{"formula": "Ni3Al", "sg": "Pm-3m", "case": "L12 structure, in shear on (111) along [11-2], other stresses relaxed", "xc": "PBEsol", "remark": "past the first instability in PBEsol", "distance between the Ni-Al neighbours that the load stretches most (at 14% shear strain) [Å]": 2.638, "distance between the Ni-Al neighbours that the load stretches most (at 17.5% shear strain) [Å]": 2.678, "distance between the Ni-Al neighbours that the load stretches most (at 21% shear strain) [Å]": 2.719, "distance between the Ni-Al neighbours that the load stretches most (at 24.5% shear strain) [Å]": 2.761}
{"formula": "sinoite (Si2N2O)", "case": "Cr-for-Si substitution, charge 0, spin 1, about C1 symmetry, nucleus: N with 2 Si at 1.71 to 1.72 Å and 1 Cr at 1.82 Å, 1.82 Å from the atom with the most spin", "xc": "r²SCAN on HSE06 geometries", "quadrupole coupling eQVzz/h of ¹⁴N [MHz]": -1.32, "net spin on the atom (in its Voronoi cell) [electrons]": 0.004}
{"formula": "zincblende BN", "case": "vacancy-Be pair (V_N–Be_B), charge +1, spin 1/2, about C3v symmetry", "xc": "PBEsol on HSE06 geometries", "net spin on all the B atoms [electrons]": 0.67, "net spin on all the Be atoms [electrons]": 0.11, "net spin on all the N atoms [electrons]": 0.22}
{"formula": "Mg_2 adsorbed on 4H-SiC(0001) precovered with 1 ML of H (one atop each topmost Si)", "case": "lowest flat-lying form", "xc": "r²SCAN+rVV10", "shortest Mg-Mg distance within the cluster [Å]": 3.44, "shortest distance to a surface H atom [Å]": 3.27, "net Bader charge on the cluster [e]": 0.10, "net Hirshfeld spin moment on the cluster [μB]": 0.0, "adhesion energy against the free cluster frozen in this shape (positive if bound) [eV]": 0.24}
{"formula": "gaseous ScCl2(NHtBu)⁺", "case": "doublet, rearranged, cation of: (tert-butylamido)dichloroscandium", "xc": "ωB97X-D3(BJ)", "Hirshfeld charge on the Sc atom [e]": 0.69, "Hirshfeld charge on each Cl atom [e]": -0.17, "Hirshfeld spin population on the Sc atom": 0.03, "Hirshfeld spin population on each Cl atom": 0.01}
{"formula": "clean InP(001)-2×4 with heterodimers", "case": "reaction H2Se(g) → SeH* + H* (dissociative adsorption; SeH goes to the In atom and H to the P atom) at the two atoms of one dimer (bare In and bare P), 2.77 nm² cell", "xc": "transition-state theory on rev-vdW-DF2//r²SCAN+rVV10", "remark": "r2SCAN+rVV10 missed its lab check on barriers", "log10 of the rate of crossing the barrier in s⁻¹ (from the gas at 1 Torr, per free site, 400 °C)": 4.5, "log10 of the rate of crossing the barrier in s⁻¹ (from the gas at 1 Torr, per free site, 550 °C)": 4.1, "log10 of the rate of crossing the barrier in s⁻¹ (from the gas at 1 Torr, per free site, 700 °C)": 3.8, "log10 of the rate constant of crossing the barrier in s⁻¹ (from the adsorbed state, 400 °C)": 10.7, "log10 of the rate constant of crossing the barrier in s⁻¹ (from the adsorbed state, 550 °C)": 10.9, "log10 of the rate constant of crossing the barrier in s⁻¹ (from the adsorbed state, 700 °C)": 11.0}
{"formula": "anatase TiO2 (I41/amd) with Cl/(Cl+O) = 0.781% (4.6×10²⁰ cm⁻³)", "case": "periodic array of neutral dopants, at the undoped r2SCAN lattice, site symmetry m, no spin-orbit coupling", "xc": "TASK on r²SCAN geometries", "remark": "not checked against measurements; another form is close in energy, and other methods may prefer it", "shift of the valence band edge on doping (aligned at the host's cores) [eV]": -0.024, "spectral weight kept by the valence band edge [%]": 95, "share of the valence band edge on Cl [%]": 0.4, "shift of the conduction band edge on doping (aligned at the host's cores) [eV]": 0.033, "spectral weight kept by the conduction band edge [%]": 97, "share of the conduction band edge on Cl [%]": 0.0}
{"formula": "gaseous V(SH)3", "case": "name: tris(sulfanyl)vanadium", "xc": "G0W0@ωB97X-D3(BJ)//ωB97X-D3(BJ)", "remark": "not checked against measurements", "binding energy of occupied level 13 (counted from the highest, with levels of like energy grouped) [eV]": 11.6, "binding energy of occupied level 14 (counted from the highest, with levels of like energy grouped) [eV]": 14.1, "binding energy of occupied level 15 (counted from the highest, with levels of like energy grouped) [eV]": 14.3, "binding energy of occupied level 16 (counted from the highest, with levels of like energy grouped) [eV]": 22.1, "binding energy of occupied level 17 (counted from the highest, with levels of like energy grouped) [eV]": 22.4}
{"formula": "monoclinic HfO2", "case": "Rh at an interstitial site, charge +2, spin 1/2, about Ci symmetry, nucleus: O with 4 Hf at 2.18 to 2.28 Å, 2.61 Å from the atom with the most spin, mean of 2 alike", "xc": "HSE06", "remark": "the sign means little, as η is near 1", "quadrupole coupling eQVzz/h of ¹⁷O [MHz]": -1.71, "field-gradient asymmetry η": 0.90}
{"formula": "glassy Ga2O3", "case": "O atom (bonded to 3 Ga; 2.64 Å from the defect) at an O vacancy with one H 3.0 Å away (charge -1; as H on metal; the missing O was bonded to 3 Ga; the metals nearest to the vacant site are Ga at 1.5 Å, Ga at 1.8 Å, Ga at 2.3 Å, Ga at 3.2 Å and Ga at 3.5 Å)", "xc": "r2SCAN", "remark": "such values missed their lab check; a learned potential made the glass; metals trap two of the electrons", "quadrupole coupling C_Q of ¹⁷O [MHz]": 5.35, "field-gradient asymmetry η": 0.46}
{"formula": "gaseous W(NH2)2Cp2", "xc": "ωB97X-D3(BJ)", "dipole moment [D]": 1.94}
{"formula": "hydroxylated wurtzite ZnO(10-10) slab with surface densities of 3.0 terminal OH, 3.0 bridging OH and 3.0 H2O per nm²", "case": "F atom (in F5W; bonded to W) of the adsorbed product of the step O-H* + WF6 → O-WF5* + HF, coverage 0.75 per nm²", "xc": "r²SCAN on r²SCAN+rVV10 geometries", "remark": "the product may have lower forms; less sure, as electrons probably drifted into a level that the hole pulls down", "Bader charge of F (with the core hole, counting its charge) [e]": 0.05, "adsorbate's gain of Bader electrons with the core hole (which overstates the charge transfer)": 0.29}
{"formula": "pristine anatase TiO2(101)", "case": "C atom (bonded to 2 H, O and C) of intact adsorbed EtOH, coverage 0.86 per nm²", "xc": "HSE06 ΔSCF on r²SCAN+rVV10 geometries", "remark": "not checked against measurements", "core-level C 1s binding-energy shift (relative to C bonded to 2 H, O and C in gaseous EtOH) [eV]": -0.12}
{"formula": "orthorhombic TiSi2", "sg": "Cmcm, #63", "case": "one Cl atom captured by the Ti monovacancy, Cl next to 8 Si", "xc": "r²SCAN+rVV10 on rescaled r²SCAN geometries", "remark": "not checked against measurements", "binding energy of interstitial Cl to the vacancy (positive if they attract, without zero-point energy) [eV]": 2.98, "binding energy of interstitial Cl to the vacancy (positive if they attract, with zero-point energy from r2SCAN) [eV]": 3.01}
{"formula": "amorphous In-Ga-Zn oxide (In:Ga:Zn = 1:4:1)", "case": "O atom (of a hydroxyl; neighbours Ga at 1.89 Å (which has 4 O), In at 2.35 Å (6 O), Zn at 2.38 Å (5 O); H at 0.970 Å; 0.97 Å from the defect) at interstitial H (charge +1; as a hydroxyl; nearest metals Ga at 2.4 Å, In at 2.7 Å, Ga at 3.0 Å, Zn at 3.1 Å and Ga at 3.4 Å)", "xc": "r2SCAN", "remark": "not checked against measurements; a learned potential made the glass; without the cell's charged background, about 0.2 eV higher per unit of positive charge; with the core hole its sign may differ", "initial-state O 1s binding-energy shift (relative to its element's mean in the defect-free film) [eV]": 0.76, "initial-state O 1s binding-energy shift (relative to the same atom without the defect) [eV]": 1.86}
{"formula": "Ga3AlP4", "sg": "P-43m", "case": "Zr on Al's site, an ordered alloy", "xc": "r2SCAN", "distance from the Zr atom to its nearest neighbour, P (charge 0) [Å]": 2.53, "displacement of the Zr atom from the lattice site (charge 0) [Å]": 0.01, "distance from the Zr atom to its nearest neighbour, P (charge -1) [Å]": 2.53, "displacement of the Zr atom from the lattice site (charge -1) [Å]": 0.01}
{"formula": "bare (0001) face of beta-Si3N4", "case": "C atom (bonded to 3 H and C; 1.9 Å above the adsorbate-free surface's top heavy atom) of intact adsorbed Si(OEt)4, coverage 0.67 per nm²", "xc": "r²SCAN ΔSCF on r²SCAN+rVV10 geometries", "remark": "not checked against measurements; the surface is metastable, as it has a lower form; partly dissociated, with a bond stretched by over 18%", "core-level C 1s binding-energy shift (relative to C bonded to 3 H and C in gaseous Si(OEt)4) [eV]": 0.58, "initial-state part of the C 1s shift (relative to C bonded to 3 H and C in gaseous Si(OEt)4) [eV]": 2.26, "final-state (screening) part of the C 1s shift (relative to C bonded to 3 H and C in gaseous Si(OEt)4) [eV]": -1.68}
{"formula": "aluminum and tungsten co-doped tetragonal-phase HfO2 (P42/nmc), at 6.25% and 3.12% of cation sites, respectively", "case": "stress-free, one quasi-random Hf29Al2WO64 cell", "xc": "r2SCAN", "remark": "the same calculation in r2SCAN+rVV10 missed its lab check; the tetragonal cell is distorted, and is tetragonal only on average", "energy relative to the polar Pca21 phase [meV per formula unit]": 14.1}
{"formula": "α-cristobalite SiO2(101) surface with 4.9 single silanol groups/nm²", "case": "reaction Zn-O-H* + TiCl4 → Zn-O-TiCl3* + HCl (next cycle's ligand exchange; following O-H* + ZnMe2 → O-ZnMe* + CH4 and then O-ZnMe* + H2O → O-Zn(OH)* + CH4; the grafted Zn is bonded to one O and one OH of the surface), 1.63 nm² cell", "xc": "RPBE//r²SCAN+rVV10", "remark": "not checked against measurements; other bonds change too", "reaction energy (from the separated reactants to the separated products) [eV]": -0.09, "reaction energy (from the separated reactants to the adsorbed products, before desorption) [eV]": 0.19, "desorption energy of the gaseous product [eV]": -0.29}
{"formula": "a regular Ge-Ge bond with added 2 F near the interface of nitrided GeO2 on Ge(001)", "case": "1.1 Å into the Ge from interface 2", "xc": "TASK", "remark": "one site in one model; a metastable level in HSE06; includes a wider rearrangement of the stack; the same calculation in HSE06 missed its lab check", "transition level above valence band of Ge (+2/+1) [eV]": 0.26}
{"formula": "CH3CH2OH* → CH2CH2OH* + H* on Ru(0001) precovered with 9.8 CO/nm²", "case": "1.02 nm² cell", "xc": "rev-vdW-DF2", "remark": "this method missed its lab check on clean surfaces' barriers", "activation barrier from the adsorbed reactant [eV]": 1.09, "reverse activation barrier from the separately adsorbed products [eV]": 1.05, "energy of the transition state less that on the clean surface, both relative to the gas [eV]": 0.24}
{"formula": "rutile SnO2", "sg": "P42/mnm, #136", "case": "Pd-for-Sn substitution, charge +1, spin 1/2, about C2v symmetry, nucleus: O with 1 Pd at 1.95 Å and 2 Sn at 2.27 Å, with the most spin", "xc": "HSE06", "net p spin on the atom (in its PAW sphere) [electrons]": 0.635}
{"formula": "ion-pair production in the gas phase (e + PH2(NiPr2) → PH(NiPr2)⁺ + H⁻ + e)", "xc": "PBE0-D3(BJ)//ωB97X-D3(BJ)", "remark": "not checked against measurements", "thermochemical threshold energy at 0 K [eV]": 8.81}
{"formula": "otherwise H-terminated Si(110)", "case": "band of the Ge-B stretch of BH2 bonded to Ge (one mode per cell) at the reacting site after the step BH3(g) → BH2* + H* (at two bonded surface atoms (bare Ge and bare Ge)), 1.3 nm² cell", "xc": "r²SCAN+rVV10", "remark": "not checked against measurements; the product may have lower forms", "infrared intensity (per cell, field normal to the surface) [km/mol]": 1.6}
{"formula": "HfZrO4", "sg": "Pc, #7", "case": "Sr-Ga pair (Sr_Hf–Ga_Hf), polar orthorhombic phase, Hf and Zr in alternate (001) planes, charge -3", "xc": "r2SCAN", "Bader charge of O (mean over 2 atoms 4.1 Å from the defect's centre) [e]": -1.35, "Bader charge of Zr (one atom 4.8 Å from the defect's centre) [e]": 2.66}
{"formula": "a-In-Ga-O (cation ratio In:Ga = 1:5)", "case": "O atom (neighbours Ga at 1.88 Å (which has 4 O), Ga at 1.90 Å (5 O), Ga at 1.91 Å (5 O)), defect-free, quenched sample 8", "xc": "HSE06 ΔSCF on r²SCAN geometries", "remark": "not checked against measurements; a learned potential made the glass", "core-level O 1s binding-energy shift (relative to its element's mean in the defect-free film) [eV]": 0.60}
{"formula": "zircon-type HfSiO4", "case": "P-F pair (P_Si–F_O), in its lowest form at each charge", "xc": "r2SCAN", "remark": "the pair may not be bound; not checked against measurements", "transition level above valence band (+2/0) [eV]": 2.99, "pressure coefficient of the transition level's height above the valence band (+2/0) [meV/GPa]": 3, "pressure coefficient of the transition level's depth below the conduction band (+2/0) [meV/GPa]": 22}
{"formula": "one adsorbed Hf atom on an W(110) substrate", "xc": "transition-state theory on r²SCAN+rVV10", "remark": "this method missed its lab check on barriers", "rate per path of hopping in the easiest direction (25 °C) [s⁻¹]": 1500, "rate per path of hopping in the easiest direction (100 °C) [s⁻¹]": 96000, "rate per path of hopping in the easiest direction (250 °C) [s⁻¹]": 1.1e+07, "rate per path of hopping in the easiest direction (400 °C) [s⁻¹]": 1.4e+08}
{"formula": "thermal ALD of WSi2 on Si-terminated tetragonal WSi2(112) from W(CO)6, then SiH4", "case": "doses: 10 Pa for 2 s then 100 Pa for 10 s, with 5 s purges", "xc": "a mean-field microkinetic model on rev-vdW-DF2 (worse than guessing on published processes)", "remark": "this model missed its lab check; growth from the precursor alone may be false; the model has no sink for the precursor's carbon, so any that stays limits growth; saturation is unsure, as dense layers rebuild the surface; unlimited, CVD-like growth from an endless supply of gas; not yet steady", "net Si growth per cycle (400 °C) [atoms/nm²]": 29, "net W growth per cycle (400 °C) [atoms/nm²]": 14}
{"formula": "GaSb", "sg": "F-43m", "case": "in tension along [110], other stresses relaxed", "xc": "r2SCAN", "strain energy (at 15% tensile strain) [meV/atom]": 128.6, "strain energy (at 17.5% tensile strain) [meV/atom]": 165.1, "strain energy (at 20% tensile strain) [meV/atom]": 202.4, "strain energy (at 20.6% tensile strain) [meV/atom]": 211.5, "strain energy (at 21.2% tensile strain) [meV/atom]": 220.9, "strain energy (at 22.5% tensile strain) [meV/atom]": 239.6}
{"formula": "Rh(acac)3 adsorbed on Rh(211) precovered with 11.2 B per nm²", "case": "1.78 nm² cell, acac: acetylacetonate", "xc": "rev-vdW-DF2", "remark": "this method missed its lab check on clean surfaces; the surface itself rearranges; the clean surface was searched harder than the layer", "change in adsorption energy from the clean surface (positive if weaker) [eV]": 0.19}
{"formula": "excess Ge atom in non-crystalline MoN", "case": "relaxed from the largest voids, mean over sites", "xc": "r2SCAN", "remark": "this method missed its lab check; a learned potential made the glass; single hops understate the barrier to diffusion", "barrier of the easiest single hop [eV]": 1.60}